Simulation summary

RPBE//r²SCAN+rVV10 gives the reaction H(surface) + 1/2 Br2(g) → Br(surface) + 1/2 H2(g) on diamond(100)-(2×1), with one H on each dimer atom, after replacing 1.0 H per nm² by Br (periodic surface cell, 1.01 nm² in area) (remark: r2SCAN+rVV10 missed its lab check on metals) a mean reaction energy (from zero up to this coverage) of 0.44 eV.